First-principles data

With DFT (r2SCAN), we obtain for a freestanding 0.64 nm thick membrane with (110) surface orientation, made of HfN in No. 225 (thickness of 4 atomic planes) (remark: not checked against measurements; magnetic here, unlike the bulk, perhaps spuriously) an energy per atom relative to the bulk crystal at 0 K of 0.637 eV per atom and an excess energy normalized by the nominal surface area at 0 K of 2.84 J/m².
With DFT (PBEsol), we obtain for a free-standing 1 nm thick (111) film of Ni in Fm-3m (5 atomic layers) (remark: not checked against measurements) an energy per atom relative to the bulk crystal at 0 K of 0.297 eV per atom and an excess energy normalized by the nominal surface area at 0 K of 2.29 J/m².
With DFT (r2SCAN), we obtain for a free-standing 2.92 nm thick (110) film of PtAl2 in Fm-3m (14 atomic layers) (remark: not checked against measurements) an energy per atom relative to the bulk crystal at 0 K of 0.109 eV per atom and an excess energy normalized by the nominal surface area at 0 K of 1.49 J/m².
Calculations on a free-standing 1.05 nm thick (10-11) film of Re in P63/mmc (10 atomic layers, both faces Re-terminated and cut 0.35 Å above the next layer) with PBEsol on rescaled r²SCAN geometries (remark: not checked against measurements) yield an energy per atom relative to the bulk crystal at 0 K of 0.639 eV per atom and an excess energy normalized by the nominal surface area at 0 K of 3.69 J/m².
With PBEsol on rescaled r²SCAN geometries, we obtain for a freestanding 1.09 nm thick membrane with (110) surface orientation, made of TaN in No. 225 (thickness of 7 atomic planes) (remark: not checked against measurements) an energy per atom relative to the bulk crystal at 0 K of 0.273 eV per atom and an excess energy normalized by the nominal surface area at 0 K of 2.26 J/m².
Calculations on a freestanding 3.14 nm thick membrane with (001) surface orientation, made of IrSi in No. 62 (40 atomic layers, Si termination top and bottom, bulk-truncated d_12(Si–Ir) = 0.89 Å) with PBEsol on rescaled r²SCAN geometries (remark: not checked against measurements) yield an energy per atom relative to the bulk crystal at 0 K of 0.139 eV per atom and an excess energy normalized by the nominal surface area at 0 K of 2.48 J/m².
Calculations on a freestanding 1.84 nm thick membrane with (001) surface orientation, made of PdSi in No. 62 (24 atomic layers, Si termination top and bottom, bulk-truncated d_12(Si–Pd) = 0.73 Å) with RPBE on rescaled r²SCAN geometries (remark: not checked against measurements) yield an energy per atom relative to the bulk crystal at 0 K of 0.136 eV per atom and an excess energy normalized by the nominal surface area at 0 K of 1.33 J/m².
With PBEsol on rescaled r²SCAN geometries, we obtain for a freestanding nanowire (growth direction [111], diameter 0.59 nm) of Mo₃Si in No. 223 (16-atom Mo₁₂Si₄ repeat unit) (remark: not checked against measurements) an energy per atom relative to the bulk crystal at 0 K of 1.947 eV per atom and an excess energy normalized by the nominal surface area at 0 K of 3.20 J/m².
With PBEsol on rescaled r²SCAN geometries, we obtain for a freestanding nanowire (growth direction [100], diameter 0.47 nm) of OsSi in No. 221 (4-atom Os₂Si₂ repeat unit) (remark: not checked against measurements; run without spin, though it may be magnetic) an energy per atom relative to the bulk crystal at 0 K of 2.095 eV per atom and an excess energy normalized by the nominal surface area at 0 K of 3.10 J/m².
Calculations on a freestanding nanowire (growth direction [100], diameter 0.81 nm) of Al₃Hf in No. 139 (tI8 D0₂₂ lattice, 12 atoms per period along the axis, as Al₉Hf₃) with DFT (r2SCAN) (remark: not checked against measurements; magnetic here, unlike the bulk, perhaps spuriously) yield an energy per atom relative to the bulk crystal at 0 K of 1.119 eV per atom and an excess energy normalized by the nominal surface area at 0 K of 2.15 J/m².
With DFT (r2SCAN), we obtain for a freestanding nanowire (growth direction [100], diameter 1.15 nm) of Al₃Zr in No. 139 (D0₂₃ structure, repeat unit Al₁₈Zr₆ (24 atoms)) (remark: not checked against measurements; magnetic here, unlike the bulk, perhaps spuriously) an energy per atom relative to the bulk crystal at 0 K of 0.743 eV per atom and an excess energy normalized by the nominal surface area at 0 K of 1.98 J/m².
Calculations on a freestanding nanowire (growth direction [100], diameter 0.45 nm) of ZrN in No. 225 (6-atom Zr₃N₃ repeat unit) with PBEsol on rescaled r²SCAN geometries (remark: not checked against measurements; run without spin, though it may be magnetic) yield an energy per atom relative to the bulk crystal at 0 K of 1.691 eV per atom and an excess energy normalized by the nominal surface area at 0 K of 2.56 J/m².